According to rev-vdW-DF2, GeGa2Te4 [R-3m, no. 166] (+2.4% biaxial strain in the (0001) plane) has a density of states N(E) averaged over approximately EF ± 0.2 eV of 0.460 states/eV per atom and a direction-averaged in-plane stress σip (positive for tension) of 1.215 GPa.

At the PBEsol level, Si4GeSn3 [R3m, no. 160] (+1.6% biaxial strain in the (0001) plane) shows a density of states N(E) averaged over approximately EF ± 0.2 eV of 0.162 states/eV per atom, a strain energy Es of 4.754 meV atom⁻¹ and a direction-averaged in-plane stress σip (positive for tension) of 1.914 GPa.

According to PBEsol, Au3Ag2In2Sb3 [C2/m] has a density of states N(E) averaged over approximately EF ± 0.2 eV of 0.372 states/eV per atom.

At the PBE level, Pb2Co2RuMn [P-3m1, no. 164] (+1.5% uniaxial strain along [1-100], other dimensions held) shows a density of states N(E) averaged over approximately EF ± 0.2 eV of 0.614 states/eV per atom, a spin polarization near the Fermi level of 10.90 %, a max. atomic spin moment ms of 3.505 μ_B, a strain energy Es of 2.282 meV atom⁻¹ and a stress along the uniaxial loading direction (positive for tension) of 2.923 GPa.

According to PBE+D3(BJ), Ti2S3Se [P3m1] (at 1 GPa) has a density of states N(E) averaged over approximately EF ± 0.2 eV of 0.239 states/eV per atom.

According to PBEsol, BiScNa2Sb [P4/nmm, no. 129] (on the lattice of Na2NdBiSb) (remark: doubtful) has a density of states N(E) averaged over approximately EF ± 0.2 eV of 0.355 states/eV per atom.

At the r²SCAN level, ZrWSi2 [Pmc21, no. 26] shows a density of states N(E) averaged over approximately EF ± 0.2 eV of 0.536 states/eV per atom.

According to PBEsol, rocksalt ZrN [Fm-3m, no. 225] has a density of states N(E) averaged over approximately EF ± 0.2 eV of 0.337 states/eV per atom and an average Fermi velocity of 10.09 10⁵ m/s.

At the AM05 level, L10 FeNi [P4/mmm] (+1% biaxial strain in the (001) plane) shows a density of states N(E) averaged over approximately EF ± 0.2 eV of 0.647 states/eV per atom, an average Fermi velocity of 4.560 10⁵ m/s, a spin polarization near the Fermi level of -35.57 %, a max. atomic spin moment ms of 2.574 μ_B, a strain energy Es of 1.952 meV atom⁻¹ and a direction-averaged in-plane stress σip (positive for tension) of 2.348 GPa. In experiments on unstrained Fe0.5Ni0.5 (alloy, Fm-3m), the ordered moment is 2.6 μB (for Fe, neutron diffraction and magnetometry).

At the r²SCAN level, InGa4P2Sb3 [R3m] shows a density of states N(E) averaged over approximately EF ± 0.2 eV of 0.022 states/eV per atom.

At the LDA level, Tl4C3 [R-3m, no. 166] shows a density of states N(E) averaged over approximately EF ± 0.2 eV of 0.177 states/eV per atom, a Hill shear modulus of 33.82 GPa, a Hill Young's modulus EH of 89.59 GPa, a C11 of 157.0 GPa, a C12 of 85.02 GPa and a C13 of 46.42 GPa.

According to LDA, D022 Ni3V [I4/mmm, no. 139] (+1% uniaxial strain along [001], other dimensions held) has a density of states N(E) averaged over approximately EF ± 0.2 eV of 0.674 states/eV per atom and an average Fermi velocity of 2.720 10⁵ m/s.

According to LAK, SnPd [Pnma, no. 62] has a density of states N(E) averaged over approximately EF ± 0.2 eV of 0.219 states/eV per atom.

At the rVV10 level, WMoP2Cl2 [P-6m2] shows a density of states N(E) averaged over approximately EF ± 0.2 eV of 0.815 states/eV per atom.

According to WC, TiKSe2 [R3m, no. 160] (-4.5% biaxial strain in the (0001) plane) has a density of states N(E) averaged over approximately EF ± 0.2 eV of 0.590 states/eV per atom, an average Fermi velocity of 3.234 10⁵ m/s and a max. atomic spin moment ms of 0.000 μ_B.

According to PBEsol, Pd2B [I4/mcm, no. 140] (on the lattice of Ni2B) has a density of states N(E) averaged over approximately EF ± 0.2 eV of 0.330 states/eV per atom.

According to AM05, MoV3O6 [R3, no. 146] has a density of states N(E) averaged over approximately EF ± 0.2 eV of 0.341 states/eV per atom, a spin polarization near the Fermi level of 52.35 % and a max. atomic spin moment ms of 1.270 μ_B.

At the r2SCAN+rVV10 level, HfSeTe [P-6m2, no. 187] shows a density of states N(E) averaged over approximately EF ± 0.2 eV of 0.236 states/eV per atom.

According to RPBE, a sheet of WTaTe4 (+0.75% biaxial strain in its plane) has a density of states N(E) averaged over approximately EF ± 0.2 eV of 0.327 states/eV per atom.

At the PBE level, AlFeCo2 [Fm-3m, no. 225] (remark: doubtful) shows a density of states N(E) averaged over approximately EF ± 0.2 eV of 0.271 states/eV per atom and a spin polarization near the Fermi level of 53.43 %.

According to PW91, θ-Ga2Cu (-1.5% biaxial strain in the (001) plane) has a density of states N(E) averaged over approximately EF ± 0.2 eV of 0.256 states/eV per atom and an average Fermi velocity of 10.92 10⁵ m/s.

According to PBEsol, In7Ga [Cmmm] has a density of states N(E) averaged over approximately EF ± 0.2 eV of 0.457 states/eV per atom.

According to PBEsol, Cu2AgSb [F-43m, no. 216] (at 6 GPa) has a density of states N(E) averaged over approximately EF ± 0.2 eV of 0.323 states/eV per atom and an average Fermi velocity of 6.233 10⁵ m/s.

At the PBEsol level, PbSnO2S [P4/mmm] (at 3 GPa) shows a density of states N(E) averaged over approximately EF ± 0.2 eV of 0.037 states/eV per atom.

At the PBEsol level, SnPbLi2 [P4/mmm, no. 123] (-1.5% uniaxial strain along [110]) (remark: doubtful: the k-mesh, or the interpolation on it, may be too coarse) shows a density of states N(E) averaged over approximately EF ± 0.2 eV of 0.397 states/eV per atom and an average Fermi velocity of 9.780 10⁵ m/s.

According to PBEsol, La2ScVO6 [P4/mmm] (on the lattice of La2ScAlO6) has a density of states N(E) averaged over approximately EF ± 0.2 eV of 0.298 states/eV per atom, a spin polarization near the Fermi level of 75.41 % and a max. atomic spin moment ms of 1.386 μ_B.

According to PBE, PdPtSi2 [Pmn21, no. 31] has a density of states N(E) averaged over approximately EF ± 0.2 eV of 0.228 states/eV per atom.

At the rVV10 level, SnYPBr [R3m, no. 160] (on the lattice of LuSnPBr) shows a density of states N(E) averaged over approximately EF ± 0.2 eV of 0.957 states/eV per atom and an average Fermi velocity of 1.922 10⁵ m/s.

At the PBEsol level, NbHfO4 [P4/mmm, no. 123] shows a density of states N(E) averaged over approximately EF ± 0.2 eV of 0.732 states/eV per atom.

At the WC level, SnGaAg4Mn2 [R-3m, no. 166] shows a density of states N(E) averaged over approximately EF ± 0.2 eV of 0.327 states/eV per atom, a spin polarization near the Fermi level of -20.01 % and a max. atomic spin moment ms of 4.051 μ_B.

According to LAK, Ni2Pt3PdFe2 [Pmmm, no. 47] has a density of states N(E) averaged over approximately EF ± 0.2 eV of 0.516 states/eV per atom, a spin polarization near the Fermi level of -51.94 % and a max. atomic spin moment ms of 3.481 μ_B.

At the PBEsol level, Mn2Fe2N [Pmma] (+1.5% uniaxial strain along [010]) (remark: doubtful) shows a density of states N(E) averaged over approximately EF ± 0.2 eV of 1.016 states/eV per atom, a spin polarization near the Fermi level of 19.37 %, a max. atomic spin moment ms of 2.613 μ_B, a strain energy Es of 2.718 meV atom⁻¹ and a stress along the uniaxial loading direction (positive for tension) of 5.602 GPa.